zinc on the hafnium site near the interface of a-HfO2 on a-InGa3Zn2O8, distance to interface 1 = 0.1 Å, in a-InGa3Zn2O8, O coordination number 6
functional: DFT-HSE06
remark: one site in one model; a metastable level; includes a wider rearrangement of the stack; not converged with the cell's size; this method missed its lab check
E_t − E_v (0/-1), a-InGa3Zn2O8: 1.79 eV
energy from the 0/-1 transition level up to the amorphous InGa3Zn2O8 CBM: 1.08 eV
E_t − E_v (0/-1), a-HfO2: 1.23 eV
energy from the 0/-1 transition level up to the amorphous HfO2 CBM: 4.33 eV